Task: estimate the r²SCAN+U result for MnTaO4 (P-1).
Answer: ΔE_f -2.71 eV per atom

Task: estimate the r2SCAN result for the (101̄2) surface of calcium cerium phosphide CaCe₂P₃ (P3̄m1) (remark: on (10−12), N next to Ce, H to Ce and P).
Answer: DFT-r2SCAN reaction barrier for NH₃ dissociation from the adsorbed molecular precursor 1.07 eV, r2SCAN activation energy for NH₃ dissociation from the gas phase 0.23 eV and E_TS for NH₃ dissociation in r2SCAN 0.235 eV

Task: estimate the r2SCAN result for HfZr2N (C2221) (remark: 58% if the elements aren't told apart).
Answer: fraction of the Wulff shape covered by the predominant {hkl} family 38.1 %

Q: What does r2SCAN give for intermetallic PdCu₂Zn₅ (I4/mmm)?
A: The mass density is 8.79 g/cm^3, the energy relative to competing phases is 45 meV/atom and the atomisation energy per atom is 2.61 eV per atom.

Q: What does r²SCAN+rVV10 give for AgCdZnGaS4 (I-4)?
A: The atomic volume is 21.6 Å³ per atom.

Task: estimate the HSE06+D3 result for the indium bismuth arsenide In₂BiAs (I4̄2d).
Answer: net magnetization 0.00 μ_B/atom

Task: estimate the rev-vdW-DF2 result for the magnesium aluminum selenide MgAl₂Se₄ (R3̄m).
Answer: atomic volume 24.3 Å³ per atom

Q: What does r2SCAN give for MnCuAs (Pnma)?
A: The B_0 is 94 GPa.

Q: What does HSE06 with spin-orbit coupling where it matters, averaged at 300 K, over all directions give for Cu₂SiTe₃ (Cc)?
A: The average hole effective mass (HSE06) is 0.26 m0.

Q: What does r²SCAN+rVV10 give for the silver cadmium indium sulfide AgCdInS₃ (C222)?
A: The mass density is 4.88 g/cm^3, the energy relative to competing phases is 12 meV/atom and the atomisation energy per atom is 3.35 eV per atom.

Q: What does r2SCAN give for the (101̄1) surface of vanadium ruthenium silicide V₃Ru₄Si (R3̄m)?
A: The γ_surf is 2.69 J m-2.

Task: estimate the r²SCAN+rVV10 result for the (100) surface of pyrite-type magnesium ditelluride.
Answer: depth of the conduction band minimum below the vacuum level in semilocal DFT 3.99 eV and ionization potential (semilocal DFT) 5.31 eV

Q: What does r2SCAN give for the B interstitial in neodymium palladium phosphide NdPdP (P6₃/mmc) (remark: 4f moments left out)?
A: The binding energy E_b of one inserted B atom is -1.94 eV, the lattice volume expansion due to a single boron interstitial is 8.0 Å3 and the difference in total cell magnetic moment (with minus without one interstitial B atom) is 0.00 μ_B.

Q: What does HSE06 with spin-orbit coupling where it matters, at 300 K give for ZnBeTe2 (P-4m2)?
A: The HSE06 hole DOS mass is 0.37 m0.

Task: estimate the HSE06 result for GePtS (Pca2₁).
Answer: net magnetization 0.00 μ_B/atom

Task: estimate the r2SCAN result for intermetallic LuAgPb (P6̄2m).
Answer: mass density 11.49 g/cm^3, energy relative to competing phases 20 meV/atom, atomisation energy per atom 3.70 eV per atom and DOS at the Fermi level 0.12 per eV per atom

Task: estimate the r²SCAN+rVV10 result for the (11-22) surface of YRh2 (P63/mmc).
Answer: γ_surf 2.13 J m-2

Task: estimate the r2SCAN result for the (010) surface of TmLuOs (Pnma).
Answer: work function φ 3.15 eV

Task: estimate the r2SCAN result for the calcium chromium niobium oxide Ca₂CrNbO₆ (P2₁/c).
Answer: largest atomic magnetic moment 2.35 μ_B, magnetic polarization J 0.00 T and energy gain of the FM state over the most stable alternative spin configuration -18 meV per magnetic atom

Task: estimate the r2SCAN result for the (10-1) surface of HfZr2C2 (C2/c).
Answer: γ_surf 1.81 J m-2

Task: estimate the r2SCAN result for the (0001) surface of intermetallic Lu₃Tl (P6₃/mmc).
Answer: γ_surf 1.02 J m-2

Task: estimate the r²SCAN+rVV10 result for Ag₂CdGeS₂Te₂ (C2).
Answer: B_0 48 GPa

Task: estimate the r2SCAN result for the lutetium tin nitride Lu₄SnN₃ (P6₃/mmc).
Answer: shear elastic modulus 102 GPa and elastic modulus 247 GPa

Task: estimate the HSE06 with spin-orbit coupling result for the indium tin selenide In₄SnSe₈ (R3m).
Answer: calculated band gap 0.40 eV